formula	system	functional	remark	vertical level above valence band of amorphous InGaZn4O7 (charge 0 to -1) [eV]	relaxation energy after the vertical transition (charge 0 to -1) [eV]	mass-weighted displacement ΔQ between the charge states (0/-1) [amu^½ Å]
indium on the hafnium site near the interface of a-HfO₂ on a-InGaZn₄O₇	a-HfO₂ side, 2.0 Å from interface 2, site with 8 O nearest neighbors	HSE06	one site in one model; includes a wider rearrangement of the stack; not converged with the cell's size; this method missed its lab check; includes rebonding	3.15	1.79	12.7